Computed values

- tetragonal Co7Mn3(101) surface (P4/mmm, #123), film 9.6 angstroms in thickness: PBEsol (remark: not the ground state; doubtful) net magnetic moment μ 0.9 μB/atom